First-principles data

Formula	System	Functional	Remark	Orders of magnitude by which uptake on Ru(0001) is faster than on SiO$_2$ at 150 °C	Orders of magnitude by which uptake on Ru(0001) is faster than on SiO$_2$ at 250 °C
bare Ru(0001) vs. a-SiO$_2$ (4.1 OH/nm²)	initial uptake of bis(2,4-dimethylpentadienyl)ruthenium after the inhibitor bis(dimethylamino)dimethylsilane (100 Pa; a layer with a one-molecule gap in each cell wherever it stays), precursor pressure of 10 Pa	transition-state theory on rev-vdW-DF2//r²SCAN+rVV10 (no better than guessing on published processes)	this method missed its lab check on sticking probabilities; first steps on ideal surfaces, not a film's selectivity; one patch of a glass that a learned potential made; the slab has a lower form; this approach missed its lab check on selectivity; uptake on Ru(0001) may be too high; uptake on SiO2 may be too high	14.0	12.3